Simulation summary

Compound	Space group	Case	Method	Remark	Result
In4GaAsSb4	R3m	+1% uniaxial strain along [0001]	r2SCAN	-	density of states within about 0.2 eV of the Fermi level 0.057 states/eV per atom; energy relative to the unstrained cell 0.782 meV/atom; uniaxial stress, positive in tension 0.788 GPa
Sn2Mn2Sc	I4/mmm	-	r2SCAN	not the ground state; doubtful	volume 21.4 Å³ per atom
Ni2PdHf3	P4/mmm	-	MACE-MPA-0 (machine-learned potential)	-	formation energy -0.50 eV per atom
BiScSe3	P-1	-	SevenNet-l3i5 (machine-learned potential)	-	shear modulus (Hill average) 12.72 GPa; Young's modulus (Hill average) 32.67 GPa; Poisson's ratio (Hill average) 0.284; longitudinal speed of sound in a polycrystal 2.742 km/s; transverse speed of sound in a polycrystal 1.505 km/s; elastic Debye temperature 162.5 K